Computed values

Compound & Space group & Case & Theory & Remark & Result & experiment \\
\hline
trigonal lithium potassium sulfate & - & Li-site Zn (ZnLi), site fraction 1/6 & DD-r2SCANH & - & calculated gap between filled and empty levels 4.676 eV; net spin moment of the cell 1 μB; largest spin moment on one atom 0.323 μB & - \\
tausonite (strontium titanate) & - & - & MS0 & - & calculated widest gap near the Fermi level 2.415 eV; calculated gap between filled and empty levels 2.415 eV & band gap = 3.25 eV (perovskite, indirect) \\
orthorhombic CdPb$_5$Se$_3$Te$_3$ & Pmm2 & - & r²SCAN & - & lattice constant a 4.438 Å; lattice constant b 6.298 Å; lattice constant c 13.43 Å & - \\
tetragonal AsCu$_4$Sb$_3$Sr$_2$ & P$\bar{4}$m2 & neutral vacant Sr site (VSr), 30 atoms per supercell & r²SCAN & - & mean outward shift of the defect site's first shell of neighbours -0.017 Å; largest shift of a host atom 0.091 Å & - \\
rhombohedral AsSn$_2$Te & R3m & - & r²SCAN & - & density of states within about 0.2 eV of the Fermi level 0.497 states/eV per atom; mean Fermi velocity 5.925 10⁵ m/s & - \\
MnCr2TeO8 & Cmmm & neutral O vacancy (next to 2 Cr and 1 Mn), 24-atom cell & GGA-PBEsol & not the ground state & mean outward shift of the defect site's first shell of neighbours 0.128 Å; largest shift of a host atom 0.174 Å & - \\
(10$\bar{1}$0) hexagonal Se$_2$TeZn$_3$ surface & P6$_3$mc & 7.1 Å thick & HSE06 & - & calculated band gap 2.37 eV & - \\
tetragonal F$_5$Fr$_4$Tl & I4 & - & HSE06 & - & lattice constant a 9.599 Å; lattice constant c 6.232 Å & - \\
(10$\bar{1}$0) trigonal FeKMo$_2$O$_8$ surface & P$\bar{3}$m1 & 9.8 Å thick & r²SCAN & - & largest spin moment on one atom 2.886 μB & - \\
YGeS & P4/nmm & - & r²SCAN & - & density of states within about 0.2 eV of the Fermi level 0.320 states/eV per atom & - \\
(10$\bar{1}$0) rhombohedral Sc$_4$SiZn$_3$ surface & R$\bar{3}$m & 4.0 Å thick & r2SCAN+D3(BJ) & - & density of states within about 0.2 eV of the Fermi level 0.847 states/eV per atom & - \\
Ga5NAs4 & Imm2 & (100) surface, 3.8 Å film & HSE06 & doubtful: it includes the strain energy of another functional's geometry & surface energy 0.42 J/m² & - \\